First-principles data

The (10-10) face of 3R-CuRhO2 (thickness t = 5.3 Å) was studied in DFT-PBEsol, where its mean distance to the nearest neighbour equals 1.840 Å, its distance between the film's outermost nuclei equals 4.771 Å and its shortest distance between two atoms equals 1.754 Å.

The (010) face of Ni3In2Bi2 [C2/m] (thickness t = 10.4 Å) was studied in DFT-PBE, where its density of states within about 0.2 eV of the Fermi level equals 0.576 states/eV per atom.

The (11-20) face of Nb2CoCuSn2 [P3m1] (thickness t = 8.7 Å) was studied in DFT-PBEsol, where its surface energy equals 1.66 J/m².

The Bi_Te defect (site 1 of 2) in WMo3Se6Te2 [P3m1] (1 of 6 replaced) was studied in MACE-MPA-0+D3(BJ) (machine-learned potential), where its substitution energy equals 0.86 eV.